BaSr2Ge4 (space group Immm, No. 71)
functional: r2SCAN
mean atomic volume: 28.4 Å³ per atom

YFeBN (space group P4/nmm)
functional: r2SCAN
formation energy per atom: -1.08 eV/atom

Mg2Rh4InGe (space group P4/mmm, No. 123)
functional: r2SCAN
B0: 168 GPa

K2InUBr6 (space group C2/m, No. 12)
functional: r2SCAN+U
size of the spin moment per uranium atom with spin-orbit interaction included: 2.68 μ_B
total spin magnetization with SOC: 2.90 μB per formula unit

Eu2W3O12 (europium(III) tungstate) (space group C2/c, No. 15)
functional: r2SCAN
electron DOS mass mde: 18 m_e
NC (300 K): 1.9e+21 cm^-3
energy separation to the next conduction band of the same spin: 0.00 eV
separation between the spin-up and spin-down conduction band minima: 3.56 eV
hole effective mass: 13 m_e
mdh*: 8.7 m_e

Ba2In2Sn (space group C2/m)
functional: r2SCAN
lightness (L*): 73
a* (CIELAB colour): 0.00
CIELAB b*: -1
C* (CIELAB color): 1

K4MgW3O12 (space group P-1, No. 2)
functional: r2SCAN
number of 3p electrons per potassium atom in filled states: 6.0
centroid of the occupied K 3p PDOS (E_VBM = 0): -10.74 eV
number of 5d electrons per tungsten atom in filled states: 3.2
centroid of the occupied W 5d PDOS (E_VBM = 0): -3.10 eV
number of 2p electrons per oxygen atom in filled states: 4.9
centroid of the occupied O 2p PDOS (E_VBM = 0): -1.56 eV

Y3Pt2CuIn3 (space group P-62m, No. 189)
functional: r2SCAN
formation energy per atom: -0.95 eV/atom